Calculated properties

crystal & symmetry & system & method & remark & result \\
\hline
monoclinic Ga3AlN2P2 & Cm, No. 8 & under uniaxial strain of +1.5% in the [010] direction & DFT-HSE06 & - & cell volume per atom 15.4 A^3/atom \\
tetragonal Zr4TiAg & P4/mmm, No. 123 & - & PET-OMat-S (machine-learned potential) & - & lowest Γ-point phonon frequency excluding acoustic modes (imaginary reported as negative) 68.84 cm-1 \\
rhombohedral MgBi2HfO6 & R3, No. 146 & [11-20], [0001] shear strain component = +3% & DFT-r2SCAN & without LO-TO splitting & top zone-centre optical mode 697 cm-1 \\
filled β-cristobalite-type CsTaN2 & Fd-3m & - & PET-OMat-S (machine-learned potential) & - & heat of formation -0.98 eV/atom \\
Hf2GeN & P63/mmc & +1.2% biaxial strain in the (0001) plane & SevenNet-l3i5 (machine-learned potential) & without LO-TO splitting & top zone-centre optical mode 408 cm-1 \\
AuSeH & P-1 & - & HSE06+D3(BJ) & without LO-TO splitting & top zone-centre optical mode 4107 cm-1 \\
tetragonal CsKMg2P2 & P4mm, No. 99 & - & DFT-HSE06 & - & calculated band gap 2.15 eV \\
rhombohedral Sc2PO & R-3m, No. 166 & - & DFT-r2SCAN & - & cell volume per atom 14.7 A^3/atom \\